Calculated properties

As measured, Mn5Si3 (P63/mcm) has a band gap of 0 eV (metallic, no gap). At the PBEsol+DMFT at 600 K with a fixed double counting, paramagnetic level, hexagonal Mn5Si3 in P6_3/mcm (double counting: fixed, kelvin: 600) shows a charge gap of the paramagnetic DMFT solution of 0.0 eV, a largest long-time local moment (z component, paramagnetic DMFT) of 2.6 Bohr magnetons and a largest single-axis instantaneous local moment from dynamical mean-field theory of 3.04 Bohr magnetons.